Calculated properties

DD-PBE0 on HSE06 geometries gives the vacancy–Ga complex (VZn–GaZn) in wurtzite ZnO in P6$_3$mc (charge 0, spin 1/2, about C1 symmetry, nucleus: O with 4 Zn at 1.96 to 1.99 Å, 3.01 Å from the atom with the most spin, the lower in isotropic coupling's size of 2 such) an isotropic ¹⁷O hyperfine coupling a of -3.89 MHz, an axial ¹⁷O hyperfine coupling b (A∥ = a + 2b) of -5.95 MHz, a quadrupole coupling eQVzz/h of ¹⁷O of -0.60 MHz and a net spin on the atom (in its Voronoi cell) of 0.032 electrons.

DD-PBE0 on HSE06 geometries predicts that an As dopant on an Al site (AsAl) in α-Al$_2$O$_3$ in R$\bar{3}$c (charge -3, spin 1/2, about C1 symmetry, nucleus: O with 3 Al at 1.81 to 1.85 Å and 1 As at 1.99 Å, 1.99 Å from the atom with the most spin) (remark: this charge is never the stable one) has an isotropic ¹⁷O hyperfine coupling a of -51.7 MHz, an axial ¹⁷O hyperfine coupling b (A∥ = a + 2b) of -10.7 MHz, a quadrupole coupling eQVzz/h of ¹⁷O of -1.61 MHz and a net spin on the atom (in its Voronoi cell) of 0.072 electrons.

DD-PBE0 on HSE06 geometries gives the Cu–Al complex (Cu$_{\mathrm{i}}$–Al$_{\mathrm{Si}}$) in alpha-quartz SiO$_2$ (charge +1, spin 1/2, about C1 symmetry, nucleus: O with 2 Si at 1.68 Å and 1 Cu at 1.92 Å, 1.92 Å from the atom with the most spin) an isotropic ¹⁷O hyperfine coupling a of -24.8 MHz, an axial ¹⁷O hyperfine coupling b (A∥ = a + 2b) of -5.78 MHz, a quadrupole coupling eQVzz/h of ¹⁷O of 5.14 MHz and a net spin on the atom (in its Voronoi cell) of 0.026 electrons.

HSE06 predicts that a Si dopant on a Hf site (SiHf) in ordered Hf$_{0.5}$Zr$_{0.5}$O$_2$ in Pc (polar orthorhombic phase, Hf and Zr in alternate (001) planes, charge -1, spin 1/2, about C1 symmetry, nucleus: O with 1 Si at 1.67 Å, 1 Hf at 2.17 Å and 1 Zr at 2.24 Å, 1.67 Å from the atom with the most spin) has an isotropic ¹⁷O hyperfine coupling a of -67.1 MHz, an axial ¹⁷O hyperfine coupling b (A∥ = a + 2b) of -10.7 MHz, a net spin on the atom (in its Voronoi cell) of 0.066 electrons, a net s spin on the atom (in its PAW sphere) of 0.008 electrons and a net p spin on the atom (in its PAW sphere) of 0.047 electrons.

DD-PBE0 on HSE06 geometries gives the N–Li complex (NO–LiZn) in InGaZnO$_4$ in P2/m (Ga and Zn ordered in rows, charge +3, spin 1/2, on the O site with 2 Ga and 2 Zn at a mean 1.99 Å, about C1 symmetry, nucleus: O with 1 N at 1.38 Å and 2 Ga at 2.00 to 2.11 Å, 1.38 Å from the atom with the most spin) an isotropic ¹⁷O hyperfine coupling a of -11.6 MHz, an axial ¹⁷O hyperfine coupling b (A∥ = a + 2b) of -20.1 MHz, a quadrupole coupling eQVzz/h of ¹⁷O of -12.1 MHz and a net spin on the atom (in its Voronoi cell) of 0.102 electrons.

PBEsol on HSE06 geometries predicts that the Ti vacancy (VTi) in rutile (TiO$_2$) (charge -3, spin 1/2, about C1 symmetry, nucleus: O with 3 Ti at 1.89 to 2.06 Å, 2.83 Å from the atom with the most spin) (remark: this charge is never the stable one) has an isotropic ¹⁷O hyperfine coupling a of -2.80 MHz, an axial ¹⁷O hyperfine coupling b (A∥ = a + 2b) of -5.36 MHz, a quadrupole coupling eQVzz/h of ¹⁷O of 1.30 MHz and a net spin on the atom (in its Voronoi cell) of 0.033 electrons.

HSE06 gives a N interstitial (N$_{\mathrm{i}}$) in monoclinic HfO$_2$ (charge +2, spin 1/2, about C1 symmetry, nucleus: O with 1 N at 1.36 Å and 3 Hf at 2.24 to 2.42 Å, 1.36 Å from the atom with the most spin) an isotropic ¹⁷O hyperfine coupling a of -14.4 MHz, an axial ¹⁷O hyperfine coupling b (A∥ = a + 2b) of -21.9 MHz, a quadrupole coupling eQVzz/h of ¹⁷O of -11.9 MHz, a field-gradient asymmetry η of 0.39, a net spin on the atom (in its Voronoi cell) of 0.112 electrons and a net s spin on the atom (in its PAW sphere) of 0.002 electrons.

DD-PBE0 on HSE06 geometries predicts that the Ga vacancy (VGa) in β-Ga$_2$O$_3$ in C2/m (charge +1, spin 1, on the Ga site with 4 O at a mean 1.84 Å, about C1 symmetry, nucleus: O with 2 Ga at 1.97 to 1.99 Å, with the most spin) (remark: a lower, rearranged state exists; the state is in doubt) has an isotropic ¹⁷O hyperfine coupling a of -23.7 MHz, an axial ¹⁷O hyperfine coupling b (A∥ = a + 2b) of -68.2 MHz, a quadrupole coupling eQVzz/h of ¹⁷O of -14.9 MHz and a net spin on the atom (in its Voronoi cell) of 0.944 electrons.

PBEsol on HSE06 geometries predicts that a Fe dopant on an In site (FeIn) in c-In$_2$O$_3$ (charge 0, spin 5/2, on the In site with 6 O at a mean 2.19 Å, about C2 symmetry, nucleus: O with 1 Fe at 2.02 Å and 3 In at 2.21 to 2.24 Å, 2.02 Å from the atom with the most spin, mean of 2 alike) has an isotropic ¹⁷O hyperfine coupling a of -11.3 MHz, an axial ¹⁷O hyperfine coupling b (A∥ = a + 2b) of -2.30 MHz, a quadrupole coupling eQVzz/h of ¹⁷O of 1.55 MHz and a net spin on the atom (in its Voronoi cell) of 0.148 electrons.